Computed values

- tetragonal (P42/nmc) HfO2:La with La at a cation-site fraction of 12.5% and compensating V_O at an O-site fraction of 3.12%, in-plane cell vectors of the polar phase's (001) plane scaled by +2% biaxial strain, own orientation of lowest energy, one special quasi-random Hf28La4O62 cell: r2SCAN+rVV10 (remark: the tetragonal cell is distorted, and is tetragonal only on average) theoretical density 9.581 g/cm³, effective phonon frequency of the polar modes 236 cm^-1
- F-43m InP containing 3.1×10²⁰ cm⁻³ of C_In defects (1.56% of In sites), periodic charge-neutral dopants, lattice of the undoped crystal from vdW-corrected r2SCAN (rVV10), site point group 3m, no spin-orbit coupling: LAK on r2SCAN geometries (remark: not checked against measurements; another form is close in energy, and other methods may prefer it) computed average energy above Ev of the dopant-induced gap band in the minority-spin channel 1.39 eV, computed bottom of the in-gap minority-spin impurity band, measured from the valence band maximum 1.27 eV, computed minority-spin in-gap impurity band maximum above the valence band edge 1.44 eV, occupancy of the minority-spin in-gap impurity band 0.0 %, C character of the minority-spin in-gap impurity band 28 %, contribution of the atoms neighboring C to the minority-spin in-gap impurity band 15 %
- bare Ge(100), with buckled dimers (p(2×2)), band of the torsion of CH3 bonded to N (4 modes per cell) at the reacting site after the step Hf(NEtMe)4 → Hf(NEtMe)3* + NEtMe*, 1.3 nm² cell: rev-vdW-DF2 (remark: not checked against measurements; the product may have lower forms) infrared band strength per cell for out-of-plane polarisation 1.7 km/mol
- the gas-phase protolysis Sn(CH3O)3(CH3) + CH3OH → Sn(CH3O)4 + CH4: transition-state theory with Eckart tunneling on PBE0-D3(BJ)//ωB97X-D3(BJ) (remark: the same calculation in ωB97M-V missed its lab check on rates) log10 rate constant (cm3 molecule-1 s-1, 100 °C, high-P limit) -30.3, log10 rate constant (cm3 molecule-1 s-1, 200 °C, high-P limit) -27.1, log10 rate constant (cm3 molecule-1 s-1, 300 °C, high-P limit) -24.9, log10 rate constant (cm3 molecule-1 s-1, 400 °C, high-P limit) -23.3
- alpha-AlF3 in R-3c, O on F's site, in the growth that favours it most, with chemical potentials relative to the elements of -1.1 eV for O and -2.96 eV for F: r2SCAN with HSE06 band edges (remark: an unsure finite-size correction; not checked against measurements) defect formation energy ΔHD,q (q = +2, EF = EV) 0.12 eV
- the reaction AlHCl* → AlH* + Cl* on Al/Cu-terminated θ-CuAl2(101): optB88-vdW//rev-vdW-DF2 (remark: this method puts whole depositions too far uphill) energy change of the surface reaction, each species adsorbed on its own 0.17 eV
- ZrN in Fm-3m, P trapped at a vacancy of Zr, P next to 1 N, including the vacancy's formation, P taken from P2 gas, removed Zr referred to the pure element: r2SCAN (remark: not checked against measurements) solution energy E_sol excluding zero-point energy 4.65 eV, E_sol (with ZPE) 4.69 eV
- a-HfO2 with an areal fluorine density of 6.7×10¹⁴ cm⁻², ligand transfer F* + SiCl(CH3)3 → Cl* + SiF(CH3)3, which hands Cl to a top Hf atom (originally bonded to 5 F and 1 O), simulation cell with a 1.19 nm² cross-section parallel to the surface: transition-state theory on ωB97M-V//r2SCAN+rVV10 (remark: r2SCAN+rVV10 missed its lab check on barriers; one patch of a glass that a learned potential made; the barrier may be largely the molecule's release from another site; the surface is metastable, as it has a lower form) log10 of the rate constant (s⁻¹) from the adsorbed state at 150 °C 1.2, log10 of the rate constant (s⁻¹) from the adsorbed state at 250 °C 3.3, log10 of the rate constant (s⁻¹) from the adsorbed state at 350 °C 4.8